{"compound": "Ti6Ir7Al16", "space_group": "Fm-3m", "system": "arsenic substituting for aluminum (13-fold site), 1 in every 16 substituted", "method": "DFT-PBEsol", "electronic DOS in a window of about ±0.4 eV centered on the Fermi energy [states/eV per atom]": 0.464}
{"compound": "FeCo5Al4", "space_group": "P4/mmm", "method": "PET-OMat-S (machine-learned potential)", "shear modulus (VRH average) [GPa]": 99.34, "aggregate Young's modulus Y (VRH) [GPa]": 250.0, "elastic tensor component C11 [GPa]": 256.4, "elastic tensor component C12 [GPa]": 129.8, "elastic tensor component C13 [GPa]": 132.2, "elastic tensor component C33 [GPa]": 251.5}